{"compound": "m-ZrO2 (110) slab in vacuum (P21/c, 3 cation layers)", "system": "clean surface", "method": "PBEsol on r²SCAN+rVV10 geometries", "remark": "not checked against measurements", "surface energy (mean of both faces) [J/m2]": 1.71, "energy relative to the bulk monoclinic (P21/c) phase [meV per cation]": 1370.4, "magnitude of the difference between its faces' vacuum levels [eV]": 0.09}
{"compound": "Pca2_1 Hf0.5Zr0.5O2 (111) slab in vacuum (5 cation layers)", "system": "polarization along c, alternating Hf and Zr planes, 1 Cl⁻ adsorbed on the positive surface and as many H⁺ on the negative surface per 45 Å² cell", "method": "one-shot HSE06 on r²SCAN+rVV10 orbitals and geometries", "remark": "not checked against measurements", "surface energy (mean of both faces, relative to the crystal and free HCl at 0 K) [J/m2]": 0.88, "energy relative to the bulk monoclinic (P21/c) phase and free HCl at 0 K [meV per cation]": 316.4, "energy of the crystal that it was cut from relative to the bulk monoclinic (P21/c) phase [meV per cation]": 66.1, "energy change from the bare film (per pair of charges put on the faces, taking up HCl, negative if favorable) [eV]": -2.333}
{"compound": "Pca2_1 HfO2 (110) slab in vacuum (8 cation layers)", "system": "c-axis polarization, 3 HF added to each side of the slab, in-plane cell area 36 Å²", "method": "r²SCAN on r²SCAN+rVV10 geometries", "remark": "not checked against measurements", "surface energy (mean of both faces, relative to the crystal and free HF at 0 K) [J/m2]": -1.07, "energy relative to the bulk monoclinic (P21/c) phase and free HF at 0 K [meV per cation]": -242.6, "energy of the crystal that it was cut from relative to the bulk monoclinic (P21/c) phase [meV per cation]": 61.7, "energy change from the bare film (per HF taken up, negative if favorable) [eV]": -2.195}